First-principles data

TeSe2 [#12], +2% uniaxial deformation along [001] by r2SCAN+D3(BJ) → lowest q = 0 optical phonon frequency ν_opt (minus sign if imaginary) -80.74 cm⁻¹
Ba2Ag2SeTeF2 [#99], ε_biax = -1.5% in the (100) plane by TASK → calculated band-gap energy 2.51 eV